Computed values

Formula; Symmetry; System; Method; Remark; Total spin moment m_s of the cell [Bohr magnetons]
Pd3Ni7; C2/m; neutral V(Pd) (next to 10 Ni and 2 Pd), simulation box of 30 atoms; DFT-r2SCAN; doubtful: the k-mesh, or the interpolation on it, may be too coarse; 19.02